First-principles data

With HSE06, we obtain for a C–S defect pair (C_Si–S_C) in 4H-SiC (4H polytype, charge +1, spin 1/2, on the hexagonal site of C and the quasi-cubic site of Si, about Cs symmetry, nucleus: Si with 4 C at 1.87 to 1.95 Å, 3.06 Å from the atom with the most spin, mean of 2 alike) (remark: the isotropic part lacks core polarization) an eigenvalue of A(²⁹Si) closest to zero of -16.9 MHz, a ²⁹Si hyperfine parameter A_2 (principal values ordered by magnitude) of -17.7 MHz and a ²⁹Si HF tensor principal value A_ii (largest in magnitude) of -22.6 MHz.